DFT results

We ran r2SCAN+rVV10 on the etch step H(g) → H (on the site's own Si), with the surface's Si-Si (the named bond) parted (the first reaction of H• near the Si-Si back bond of (*Si)2SiCl2; once the site has reacted with 1 Cl2) on Si(111) capped by a monolayer of Cl, one on each topmost Si (1.15 nm² cell) (remark: an adsorbed atom starts beneath the surface; includes the strain of a crowded layer; its electronic state is in doubt; the path was followed in a higher electronic state) and found that its zero-point energy correction to the reaction energy, from separated reactants to product is 0.20 eV.